DFT results

Task: estimate the r2SCAN+rVV10 result for As3 Cd2 Ge2 P1 (C2, #5).
Answer: shear elastic modulus 33 GPa and modulus of elasticity in tension 84 GPa

Q: What does HSE give for Cd2 O1 S1 (I-42d, #122)?
A: The magnetic moment per atom is 0.00 μB per atom.

Task: estimate the r²SCAN result for C3 Ta2 V2 (C2/m, #12).
Answer: shear elastic modulus 144 GPa and modulus of elasticity in tension 361 GPa

Q: What does r²SCAN give for Ti3AlC4 (Pm-3m)?
A: The heat of formation is -0.55 eV/atom.

Q: What does r²SCAN give for As2 Hf1 Ni4 (P4₂/mnm, #136)?
A: The volume is 13.0 Å³/atom.

Q: What does AFQMC on cohesion (against r2SCAN) give for Ag1 Cd1 F3 (R3c, #161)?
A: The auxiliary-field quantum Monte Carlo correction to the cohesive energy is -0.04 eV/atom.

Task: estimate the GGA-PBEsol result for a (110)-oriented As3 Ti4 surface (I-43d, #220).
Answer: work function Φ 3.30 eV

Q: What does r2SCAN+rVV10 give for Bi2 S2 Se1 (R-3m, #166)?
A: The mass density is 6.86 g/cm3, the formation energy with respect to competing phases is 42 meV/atom and the cohesive energy (E_coh) is 3.20 eV/atom.

Q: What does HSE give for ScIn3Se6 (R3)?
A: The calculated Eg is 1.23 eV.

Q: What does r²SCAN give for Mg4Rh7As6 (Im-3m)?
A: The shear elastic modulus is 70 GPa and the modulus of elasticity in tension is 182 GPa.

Task: estimate the r²SCAN result for a (013)-oriented Fe1 P1 Ta1 surface (Pnma, #62) (without spin polarization).
Answer: surface energy per unit area 2.58 J/m²

Task: estimate the r²SCAN result for La1 Rh2 Ti2 (I4/mmm, #139).
Answer: mass density 7.34 g/cm3, formation energy with respect to competing phases 40 meV/atom, cohesive energy (E_coh) 5.52 eV/atom and DOS at EF 0.93 per eV per atom

Q: What does r²SCAN give for a (11-1)-oriented N2 Rb1 surface (Immm, #71)?
A: The surface energy per unit area is 0.14 J/m².

Task: estimate the r2SCAN+rVV10 result for niccolite (nickel arsenide).
Answer: calculated Eg 0.00 eV
As measured, it has a band gap of 0 eV (niccolite, metallic, no gap).

Q: What does r²SCAN give for a (100)-oriented Cu2 Ge1 S1 Se2 surface (Cmc2₁, #36)?
A: The surface energy per unit area is 0.20 J/m².

Q: What does r²SCAN give for a (116)-oriented Al2 Au7 Mg1 surface (I4/mmm, #139)?
A: The surface energy per unit area is 0.92 J/m².